Compound	Symmetry	Functional	Remark	Result
Cd2Hg2ZnS5 (cadmium mercury zinc sulfide)	Imm2, No. 44	r2SCAN	-	hole effective mass (harmonic mean over directions) 0.282 m₀
Mg2NaAlTe4 (magnesium sodium aluminum telluride)	I-42m, No. 121	r2SCAN	-	hole effective mass (harmonic mean over directions) 0.516 m₀
GaSBr	C2/m	LDA	doubtful	hole effective mass (harmonic mean over directions) 0.885 m₀
Cs2PbSeSO8	R3m, No. 160	r2SCAN	-	hole effective mass (harmonic mean over directions) 3.213 m₀; maximum zone-centre phonon frequency ω_max of the modelled cell 1137 1/cm
ScInN2 (scandium indium nitride)	Pmn2_1, No. 31	TASK	doubtful	hole effective mass (harmonic mean over directions) 1.072 m₀
AlInS2Se	Cc, No. 9	PBEsol	doubtful	hole effective mass (harmonic mean over directions) 2.567 m₀
Li2TeF6	P-31m, No. 162	PBEsol	-	hole effective mass (harmonic mean over directions) 1.418 m₀; Hill-averaged shear modulus G_H 31.18 GPa; E_VRH 78.78 GPa; elastic stiffness c11 88.36 GPa; elastic stiffness c12 30.41 GPa
K2ScInCl6 (potassium scandium indium chloride)	R-3, No. 148	PBEsol	doubtful	hole effective mass (harmonic mean over directions) 1.013 m₀